{"formula": "NbSiO₄", "sg": "I4₁/amd", "case": "start: r²SCAN", "xc": "DFT (r²SCAN)", "r²SCAN bandgap before the G₀W₀ correction [eV]": 0.91}
{"formula": "Na2NiCrF7", "sg": "Imma", "case": "(001) surface", "xc": "r2SCAN", "E_surf [J/m2]": 0.8}
{"formula": "Mg₈CdZn₃Te₁₂", "sg": "P1", "xc": "r²SCAN+rVV10", "bulk modulus K [GPa]": 42}
{"formula": "CaNbO₄", "sg": "P1̄", "xc": "r2SCAN", "mass density [g/cc]": 3.86, "energy above the convex hull of competing phases [meV atom⁻¹]": 67, "cohesive energy per atom [eV per atom]": 6.18}
{"formula": "CaPd₅(112̄0) slab", "sg": "P6/mmm", "xc": "r2SCAN", "E_surf [J/m2]": 1.4}
{"formula": "AlSiSe", "sg": "R3̄m", "xc": "HSE06", "calculated electronic band gap [eV]": 1.9}
{"formula": "NaAlSi₂O₆ jadeite", "xc": "r²SCAN+rVV10, for its lowest face", "surface energy [J/m2]": 1.11, "ionisation potential (IP) of the facet [eV]": 7.79}
{"formula": "CuAlTeSe", "sg": "Cc", "xc": "r²SCAN+rVV10", "atomic volume [Å³ per atom]": 24}
{"formula": "1T-Gd₂CCl₂", "xc": "HSE06", "calculated minimum direct band gap [eV]": 1.47}
{"formula": "PbInO₂", "sg": "R3̄m", "xc": "LDA", "mass density [g/cc]": 9.15, "energy above the convex hull of competing phases [meV atom⁻¹]": 67, "density of states at the Fermi level [per eV per atom]": 0.11}
{"formula": "SmPt₂Zn₃(101̄0) slab", "sg": "P6/mmm", "xc": "r2SCAN", "adsorption energy of intact CH₄ (r²SCAN) [eV]": -0.18}
{"formula": "Ag₃₂Sn₇OsSe₃₂", "sg": "Cm", "xc": "r²SCAN+rVV10", "net magnetic moment μ [μ_B/atom]": 0.0}